Calculated properties

Within HSE06, an O vacancy near the monoclinic-HfO2(001)/amorphous-SiO2 interface (1.5 Å inside the m-HfO2 layer, measured from interface 1) (remark: one site in one model; shallow levels aren't counted) is found to have a thermodynamically stable charge state at E_F = E_VBM of monoclinic HfO2 of 2 e and a stable charge state for a Fermi level at the conduction band bottom of monoclinic HfO2 of -1 e.